Calculated properties

- YSc2S4 (yttrium scandium sulfide) (space group C2/m): r2SCAN meta-GGA net magnetic moment 0.00 μB/atom
- Sr3CaGa8(SeO3)16 (space group P1): HSE06 hybrid DFT calculated band gap with spin-orbit coupling 5.80 eV, density 4.58 g/cm³, energy above competing phases 1 meV/atom
- La3Mn2Sb3O14 (space group R-3m), (01-12) surface: r²SCAN+U surface energy 1.40 J/m2
- Y2CuGe3 (yttrium copper germanide) (space group Fmmm): r²SCAN+rVV10 calculated band gap 0.00 eV
- La7Ag8ScO16 (lanthanum silver scandium oxide) (space group P-1): r²SCANh volume 18.6 Å³/atom
- V-Cr compound VCr (space group Pm-3m), (2 1 1)-oriented surface: r2SCAN meta-GGA work function 3.96 eV
- AgIn3P2Te2 (space group P-4m2), Cd interstitial defect (Cd_i): r²SCAN+rVV10 (remark: with one Ag atom pushed out of its site) volume that one added Cd atom takes up 29.0 Å³
- Ti3Ga2C2 (titanium gallium carbide) (space group R-3m): r2SCAN meta-GGA density 5.48 g/cm³, energy above competing phases 62 meV/atom, cohesive energy 5.73 eV/atom, states at Fermi level 0.54 per eV per atom
- Cu-Ag compound Cu11Ag9 (space group Cm): r2SCAN meta-GGA density 9.81 g/cm³, energy above competing phases 104 meV/atom, cohesive energy 3.33 eV/atom, states at Fermi level 0.27 per eV per atom
- Te2O3F2 (space group P-1): r²SCAN+D4 volume 14.4 Å³/atom
- Ti2VC3 (space group Immm): r2SCAN meta-GGA volume 9.7 Å³/atom
- TiSn2O4 (titanium tin oxide) (space group P42/mbc): r2SCAN meta-GGA electronic permittivity by r2SCAN 6.48